When Ga substituting for Ge in wurtzite-stannite Cu2HgGeS4 (space group Pmn21) (1 in 4) is calculated with PET-OMAD-S (machine-learned potential), the substitution energy is -0.71 eV.
When the point defect Sc_Li in LiNbO3-type lithium metatantalate (1 in every 8 substituted) is calculated with optB88-vdW (remark: doubtful: it includes the strain energy of another functional's geometry), the substitution energy is -0.22 eV.
When Ta substituting for Nb (site 2 of 2) in Nb3SnS6 (space group P6322) (1 in 12) is calculated with DFT (PBEsol), the substitution energy is 0.11 eV.
We ran HSE06 hybrid DFT on the point defect Mo_Zn in ilmenite-type zinc tin trioxide (space group R-3) (1 in every 8 substituted) and found that its substitution energy is 1.49 eV.
When the point defect Cu_S (site 1 of 3) in ZrS3 (zirconium trisulphide) (space group P21/m) (1 in every 24 substituted) is calculated with MACE-MPA-0+D3(BJ) (machine-learned potential), the substitution energy is 1.33 eV.
When the point defect Al_Si (site 5 of 5) in Sn5Ge2Si5 (space group P3m1) (1 in every 15 substituted) is calculated with HSE06 hybrid DFT, the substitution energy is -0.30 eV.
When the point defect Cu_Ir (site 1 of 3) in Ir3PtGe4 (space group Pm) (1 in every 12 substituted) is calculated with rev-vdW-DF2 (remark: doubtful: it includes the strain energy of another functional's geometry), the substitution energy is 0.11 eV.
When the point defect Ge_C (site 2 of 2) in CsCaCO3F (space group P-62m) (1 in every 6 substituted) is calculated with DFT (PBEsol), the substitution energy is 2.00 eV.
When C substituting for Si (site 7 of 7) in Sn3Ge2Si7 (space group P3m1) (1 in 21) is calculated with HSE06 hybrid DFT (remark: doubtful: it includes the strain energy of another functional's geometry), the substitution energy is 1.28 eV.
We ran r2SCAN+SOC on the point defect Te_As in Al4PAs2Sb (space group Amm2) (1 in every 12 substituted) (remark: doubtful: it includes the strain energy of another functional's geometry) and found that its substitution energy is 1.17 eV.
When the point defect Bi_Nb in rock salt columbium carbide (space group Fm-3m) (1 in every 16 substituted) is calculated with rev-vdW-DF2 (remark: doubtful: it includes the strain energy of another functional's geometry), the substitution energy is 7.53 eV.
We ran r2SCAN meta-GGA on the point defect Fe_Ru in TaRuRhNi (space group Pmmm) (1 in every 8 substituted) and found that its substitution energy is 0.15 eV.
When the point defect F_O (site 3 of 4) in PdCuP2O7 (space group C2) (1 in every 21 substituted) is calculated with HSE06 hybrid DFT (remark: not the ground state; doubtful: it includes the strain energy of another functional's geometry), the substitution energy is 0.08 eV.
We ran DFT (PBEsol) on the point defect Si_Ge in Ca2PtGe3 (space group P6/mmm) (1 in every 12 substituted) and found that its substitution energy is -0.08 eV.
We ran mBEEF on Ge substituting for As in AsSBr (space group P21/m) (1 in 8) (remark: doubtful: it includes the strain energy of another functional's geometry) and found that its substitution energy is 0.23 eV.
When the point defect Ga_Au (next to 2 Au and 10 Cu) in Au3Cu13 (space group Amm2) (1 in every 6 substituted) is calculated with PET-OMat-S (machine-learned potential), the substitution energy is -0.35 eV.